{"formula": "HRhTe2", "sg": "No. 31", "xc": "HSE06+D3(BJ)", "density of states within about 0.2 eV of the Fermi level [states/eV per atom]": 0.078, "shear modulus (Hill average) [GPa]": 30.99, "Young's modulus (Hill average) [GPa]": 73.59, "Poisson's ratio (Hill average)": 0.187}
{"formula": "CsRb3K2As2", "sg": "No. 156", "case": "at 1 gigapascals", "xc": "BEEF-vdW", "density of states within about 0.2 eV of the Fermi level [states/eV per atom]": 0.581}
{"formula": "MnFe2In", "sg": "Fm-3m", "xc": "LDA", "density of states within about 0.2 eV of the Fermi level [states/eV per atom]": 0.644, "mean Fermi velocity [10⁵ m/s]": 1.644, "spin polarisation near the Fermi level [%]": 76.51, "largest spin moment on one atom [μB]": 2.508}
{"formula": "Ba2SrCaCu", "sg": "No. 123", "xc": "r2SCAN", "density of states within about 0.2 eV of the Fermi level [states/eV per atom]": 0.914, "Drude plasma energy (mean over directions) [eV]": 2.369, "Drude plasma energy (in the basal plane) [eV]": 2.387, "Drude plasma energy (along c) [eV]": 2.334, "resistivity times mean free path, ρλ (mean over directions) [10⁻¹⁶ Ω m²]": 33.87, "resistivity times mean free path, ρλ (in the basal plane) [10⁻¹⁶ Ω m²]": 35.17}
{"formula": "HfCuNi", "sg": "No. 107", "case": "fixed HfPdNi cell", "xc": "optPBE-vdW", "density of states within about 0.2 eV of the Fermi level [states/eV per atom]": 0.426, "mean Fermi velocity [10⁵ m/s]": 4.745}
{"formula": "ZrTiMoLi", "sg": "F-43m", "xc": "MS-PBEl", "density of states within about 0.2 eV of the Fermi level [states/eV per atom]": 0.706, "mean Fermi velocity [10⁵ m/s]": 3.860}
{"formula": "TaPt6Al", "sg": "No. 123", "xc": "HSE06", "density of states within about 0.2 eV of the Fermi level [states/eV per atom]": 0.122}
{"formula": "LaPdCuZn", "sg": "No. 160", "xc": "HSE06", "density of states within about 0.2 eV of the Fermi level [states/eV per atom]": 0.471, "mean Fermi velocity [10⁵ m/s]": 6.001}
{"formula": "Y2PdNiAl4", "sg": "Amm2", "xc": "PBEsol", "density of states within about 0.2 eV of the Fermi level [states/eV per atom]": 0.469, "shear modulus (Hill average) [GPa]": 54.08, "Young's modulus (Hill average) [GPa]": 136.8, "Poisson's ratio (Hill average)": 0.265, "longitudinal speed of sound in a polycrystal [km/s]": 5.712, "transverse speed of sound in a polycrystal [km/s]": 3.228}
{"formula": "Hf2InN", "sg": "No. 166", "xc": "HSE03", "density of states within about 0.2 eV of the Fermi level [states/eV per atom]": 0.342, "mean Fermi velocity [10⁵ m/s]": 5.083}
{"formula": "Pd3Cd2", "sg": "No. 139", "xc": "HSE06", "density of states within about 0.2 eV of the Fermi level [states/eV per atom]": 0.236}
{"formula": "SnSe2", "sg": "No. 166", "xc": "LDA", "density of states within about 0.2 eV of the Fermi level [states/eV per atom]": 0.287, "mean Fermi velocity [10⁵ m/s]": 2.811}
{"formula": "NiMgGa", "sg": "Amm2", "xc": "r2SCAN", "density of states within about 0.2 eV of the Fermi level [states/eV per atom]": 0.448}
{"formula": "Sc4SnN2S", "sg": "No. 187", "xc": "AM05", "density of states within about 0.2 eV of the Fermi level [states/eV per atom]": 0.344}
{"formula": "HfSnSe2Te2", "sg": "No. 12", "xc": "HSE12+SOC", "density of states within about 0.2 eV of the Fermi level [states/eV per atom]": 0.335}
{"formula": "In3Zn", "sg": "No. 221", "xc": "HSE06", "remark": "doubtful: differences from other cells or methods may come from unequal k-meshes, smearings or other settings", "density of states within about 0.2 eV of the Fermi level [states/eV per atom]": 0.358, "mean Fermi velocity [10⁵ m/s]": 15.73}
{"formula": "MgHg3RhNi", "sg": "C2/m", "xc": "mBEEF", "density of states within about 0.2 eV of the Fermi level [states/eV per atom]": 0.424}
{"formula": "YPd2Sn", "sg": "Fm-3m", "case": "at 2.5 GPa", "xc": "SOGGA", "density of states within about 0.2 eV of the Fermi level [states/eV per atom]": 0.503, "mean Fermi velocity [10⁵ m/s]": 5.043}
{"formula": "W2VS5Te", "sg": "No. 8", "xc": "r2SCAN+D3(BJ)", "density of states within about 0.2 eV of the Fermi level [states/eV per atom]": 0.150, "spin polarisation near the Fermi level [%]": -20.38, "largest spin moment on one atom [μB]": 0.739}
{"formula": "BaSi", "sg": "No. 63", "xc": "r2SCAN", "density of states within about 0.2 eV of the Fermi level [states/eV per atom]": 0.247}
{"formula": "Ga4AsSb3", "sg": "No. 160", "xc": "TPSS", "density of states within about 0.2 eV of the Fermi level [states/eV per atom]": 0.034}
{"formula": "Pd5Mg", "sg": "P-62m", "xc": "rSCAN", "remark": "doubtful", "density of states within about 0.2 eV of the Fermi level [states/eV per atom]": 1.125}
{"formula": "LaRu2Ga2B", "sg": "No. 123", "xc": "vdW-DF3-opt1", "density of states within about 0.2 eV of the Fermi level [states/eV per atom]": 0.282}
{"formula": "Ti4TaAg3", "sg": "P4/mmm", "xc": "r2SCAN", "density of states within about 0.2 eV of the Fermi level [states/eV per atom]": 1.071}